Simulation summary

| Crystal | System | Functional | Mean bond length of Zr (inside a domain) [Å] | Mean bond length of Zr (at the wall) [Å] | Mean bond length of Zr (at the moving wall's transition state) [Å] |
|---|---|---|---|---|---|
| the 180° domain wall on (010) in polar orthorhombic (Pca21) ZrO2 | with the tetragonal pattern kept and the polar layers shifted by half a cell, strained across the polar axis by +1.5% along a and 0% along b | r²SCAN+rVV10 | 2.168 | 2.206 | 2.174 |